Simulation summary

[r²SCAN+rVV10] monoclinic (P21/c) ZrO2 with S on 6.25% of the anion sites, relaxed lattice, Zr32O60S4 simulation cell: effective coordination number of Zr = 6.5, mean bond length of Zr = 2.159 Å, effective coordination number of O = 3.4, mean bond length of O = 2.152 Å, effective coordination number of S = 3.8, mean bond length of S = 2.592 Å
[r²SCAN+rVV10] polar orthorhombic HfO2 with Zr substituting for 50% of the cations, fully relaxed, single Hf16Zr16O64 SQS: effective coordination number of Zr = 6.8, mean bond length of Zr = 2.145 Å, effective coordination number of Hf = 6.8, mean bond length of Hf = 2.133 Å, effective coordination number of O = 3.4, mean bond length of O = 2.138 Å
[r²SCAN+rVV10] SrTiO3 (perovskite, 8 f.u. cell, 6 Zr in place of Ti), single quasirandom supercell with P21 symmetry at zero stress (remark: not checked against measurements): effective coordination number of Zr = 6, largest displacement of Zr from its ideal site = 0.03 Å, mean bond length of Ti = 1.952 Å, shortest bond of Ti = 1.838 Å, effective coordination number of Ti = 5.4, largest displacement of Ti from its ideal site = 0.14 Å
[r²SCAN+rVV10] polar o-phase (Pca21) ZrO2 containing uncompensated O vacancies at a site concentration of 1.56%, (001) film, biaxial misfit strain -2%, Zr32O63 computational cell: effective coordination number of Zr = 6.7, mean bond length of Zr = 2.129 Å, effective coordination number of O = 3.4, mean bond length of O = 2.127 Å
[r²SCAN+rVV10] SrZrO3 in its perovskite form, (001) thin film at a biaxial misfit strain of 0%, Pnma symmetry (remark: not checked against measurements): effective coordination number of Zr = 6, largest displacement of Zr from its ideal site = 0.00 Å, largest displacement of O from its ideal site = 0.45 Å
[r²SCAN+rVV10] SrTiO3 (perovskite, 4 f.u. cell, 1 Zr in place of Ti), P1 film in (110) orientation, strained 0% along both in-plane directions (remark: not checked against measurements; for one orientation of the dopants): effective coordination number of Zr = 6, largest displacement of Zr from its ideal site = 0.04 Å, mean bond length of Ti = 1.948 Å, shortest bond of Ti = 1.864 Å, effective coordination number of Ti = 5.7, largest displacement of Ti from its ideal site = 0.13 Å
[r²SCAN+rVV10] antipolar orthorhombic (Pbca) HfO2 with Zr on 75% of the cation sites, with the dopants filling adjacent cation planes in turn, normal to the polar phase's c axis, stress-free, Zr24Hf8O64 cell: effective coordination number of Zr = 6.8, mean bond length of Zr = 2.149 Å, effective coordination number of Hf = 6.9, mean bond length of Hf = 2.137 Å, effective coordination number of O = 3.5, mean bond length of O = 2.144 Å
[r²SCAN+rVV10] ZrO2, orthorhombic Pbca, antipolar, V_O site fraction 1.56%, uncompensated, relaxed lattice, Zr32O63 simulation cell: effective coordination number of Zr = 6.7, mean bond length of Zr = 2.148 Å, effective coordination number of O = 3.4, mean bond length of O = 2.146 Å
[r²SCAN+rVV10] HfO2 in the tetragonal P42/nmc phase with 25% zirconium substitution on the cation sublattice, fully relaxed, single Hf24Zr8O64 SQS: effective coordination number of Zr = 6.7, mean bond length of Zr = 2.152 Å, effective coordination number of Hf = 6.6, mean bond length of Hf = 2.140 Å, effective coordination number of O = 3.3, mean bond length of O = 2.143 Å
[r²SCAN+rVV10] non-polar orthorhombic HfO2 (space group Pbcn) doped with 75 cat.% Zr, fully relaxed, single Zr24Hf8O64 SQS: effective coordination number of Zr = 5.8, mean bond length of Zr = 2.096 Å, effective coordination number of Hf = 5.8, mean bond length of Hf = 2.082 Å, effective coordination number of O = 2.9, mean bond length of O = 2.092 Å
[r²SCAN+rVV10] orthorhombic ZrO2 (space group Pbca, antipolar), polar-phase (111) in-plane lattice, ε∥ = +2%, this phase in its lowest-energy epitaxial orientation: effective coordination number of Zr = 6.8, mean bond length of Zr = 2.164 Å, effective coordination number of O = 3.4, mean bond length of O = 2.163 Å
[r²SCAN+rVV10] Ruddlesden-Popper-type Ca3Zr2O7, (001) film at -2% biaxial strain, space group Cmc21 (remark: not checked against measurements): effective coordination number of Zr = 6, largest displacement of Zr from its ideal site = 0.12 Å, largest displacement of O from its ideal site = 0.71 Å
[r²SCAN+rVV10] perovskite CaZrO3, (110) film at -2% biaxial strain, space group Pnma (remark: not checked against measurements): effective coordination number of Zr = 6, largest displacement of Zr from its ideal site = 0.00 Å, largest displacement of O from its ideal site = 0.68 Å
[r²SCAN+rVV10] antipolar orthorhombic (Pbca) HfO2 with Zr on 50% of the cation sites, with the dopants filling adjacent cation planes in turn, normal to the polar phase's a axis, relaxed lattice, Hf16Zr16O64 simulation cell: effective coordination number of Zr = 6.8, mean bond length of Zr = 2.148 Å, effective coordination number of Hf = 6.9, mean bond length of Hf = 2.136 Å, effective coordination number of O = 3.5, mean bond length of O = 2.140 Å
[r²SCAN+rVV10] antipolar orthorhombic (Pbca) HfO2 with Zr on 25% of the cation sites, with the dopants filling adjacent cation planes in turn, normal to the polar phase's c axis, relaxed lattice, Hf24Zr8O64 simulation cell: effective coordination number of Zr = 6.8, mean bond length of Zr = 2.147 Å, effective coordination number of Hf = 6.9, mean bond length of Hf = 2.135 Å, effective coordination number of O = 3.5, mean bond length of O = 2.136 Å
[r²SCAN+rVV10] tetragonal ZrO2 in P42/nmc with non-compensating O vacancies at 3.12% of the O sites, pseudomorphic to the polar phase's (001) plane biaxially strained by +2%, adopting its own minimum-energy orientation, Zr32O62 cell (remark: the atoms moved further after the cell was relaxed, which leaves some stress): effective coordination number of Zr = 5.7, mean bond length of Zr = 2.137 Å, effective coordination number of O = 3.0, mean bond length of O = 2.136 Å
[r²SCAN+rVV10] Ca/Zr co-doped zinc-blende Al0.75Sc0.25N (4.17% Ca and 4.17% Zr, as fractions of cation sites), fully relaxed, single Al32Sc12Zr2Ca2N48 SQS: effective coordination number of Zr = 4.0, mean bond length of Zr = 2.069 Å, effective coordination number of N = 3.8, mean bond length of N = 1.952 Å
[r²SCAN+rVV10] anatase TiO2 with 1 Zr for Ti in 8 formula units, stress-free, space group P-42m (remark: not checked against measurements): effective coordination number of Zr = 5.9, largest displacement of Zr from its ideal site = 0.00 Å, largest displacement of O from its ideal site = 0.12 Å
[r²SCAN+rVV10] rutile TiO2 with 1 Ti replaced by Zr in a supercell of 16 formula units, stress-free, space group Fmmm (remark: not checked against measurements; its symmetry isn't settled): effective coordination number of Zr = 6, largest displacement of Zr from its ideal site = 0.00 Å, largest displacement of O from its ideal site = 0.12 Å
[r²SCAN+rVV10] rutile TiO2 with 3 Zr for Ti in 8 formula units, one quasi-random cell, stress-free, space group Cm (remark: not checked against measurements): effective coordination number of Zr = 5.9, largest displacement of Zr from its ideal site = 0.16 Å, largest displacement of O from its ideal site = 0.17 Å
[r²SCAN+rVV10] Ruddlesden-Popper-type Ba3Zr2O7, (001) film at -2% biaxial strain, space group Ccce (remark: not checked against measurements): effective coordination number of Zr = 6, largest displacement of Zr from its ideal site = 0.03 Å, largest displacement of O from its ideal site = 0.18 Å